orthorhombic MoZrSi₄ (Cmme, no. 67) was studied in PBEsol, where its enthalpy of formation equals -0.50 eV atom⁻¹.

monoclinic W₆C₅ (C2/m, no. 12) was studied in r2SCAN, where its average distance from the W site to its 5 nearest neighbors equals 2.195 Å.

ScTaO4 (Cmmm) (-3% biaxial strain in the (100) plane) was studied in GW (G₀W₀@PBE), where its calculated Eg equals 4.12 eV.

Within PET-OMAD-S (machine-learned potential), tetragonal TiZrHf₂O₈ (I4̄2m, no. 121) is found to have an average volume per atom of 10.8 Å3/atom.